DFT results

Ge(GeH3)(OH)2-GeH3 + H2SO5 reaction in water (Ge–Ge bond oxidation, Ge cluster model), stepwise oxidation mechanism, with 3 additional explicit waters, etchant as a preformed complex at 1 M by PBE0-D3(BJ)/SMD//B3LYP-D4 (remark: this method missed its lab check; no saddle was found, so a constrained structure stands in for it) → ΔG‡(TS1) vs. separated reactants (Ge–O formation + H transfer, 25 °C) 55.0 kJ/mol
aqueous-phase H2O2/HF oxidation of the Si–Si bond in a SiHF2-SiH3 cluster representing silicon, stepwise oxidation mechanism, with 3 additional explicit waters, etchant as a preformed complex at 1 M by ωB97M-V/C-PCM//B3LYP-D4 (remark: this method missed its lab check; in ωB97M-V/SMD it lies below a neighboring minimum, so is no barrier from that side) → ΔG‡(TS1) vs. separated reactants (Si–O formation + H transfer, 25 °C) 44.6 kJ/mol
the aqueous cleavage of the Ti-O bond of Ti(OH)3-OTi(OH)3 (a cluster model of TiO2) by HF, 1 further explicit water, etchant at 1 mol/L, a path on which the metal first binds the new group by LC-ωPBE-D3(BJ)/SMD//B3LYP-D4 (remark: this method missed its lab check; in ωB97M-V/SMD it lies below a neighboring minimum, so is no barrier from that side; includes the metal's uptake of water; the metal may hold too few waters; forms with a further bridge, which can be much lower, were left out) → ΔG‡(TS1) vs. separated reactants (Ti–F formation + H transfer, 25 °C) 17.0 kJ/mol
the aqueous oxidation of the Si-H bond of SiH(SiH3)(OH)-H (a cluster model of silicon) by H2O2, 3 further explicit waters, etchant at 1 mol/L, multistep oxidation by ωB97M-V/SMD//B3LYP-D4 (remark: this method missed its lab check; in ωB97M-V/SMD it lies below a neighboring minimum, so is no barrier from that side) → ΔG‡(TS1) vs. separated reactants (Si–O formation + H transfer, 25 °C) 71.5 kJ/mol